Calculated properties

- trigonal VBaSbO₆ [P3̄1c]: r²SCAN barium 5p occupation number per atom 5.9, Ba 5p-band center vs. VBM (occupied states) -9.78 eV, vanadium 3d occupation number per atom 2.8, V 3d-band center vs. VBM (occupied states) -3.08 eV, antimony 5s occupation number per atom 0.7, Sb 5s-band center vs. VBM (occupied states) -7.07 eV